First-principles data

formula & symmetry & system & method & remark & result \\
\hline
Si & - & Au-Mn pair (Au$_{Si}$–Mn$_{i}$), charge +1, spin 3/2, about C3v symmetry & PBEsol on HSE06 geometries & may be spin-contaminated; sensitive to the k-mesh & net spin on all the Au atoms -0.11 electrons; net spin on all the Mn atoms 2.94 electrons; net spin on all the Si atoms 0.17 electrons \\
4H-SiC & P6$_{3}$mc, hexagonal & Au replacing Si (Au$_{Si}$), 4H polytype, charge -2, spin 1/2, on the hexagonal site of Si, about Cs symmetry & PBEsol on HSE06 geometries & - & net spin on all the Au atoms 0.22 electrons; net spin on all the C atoms 0.66 electrons; net spin on all the Si atoms 0.12 electrons \\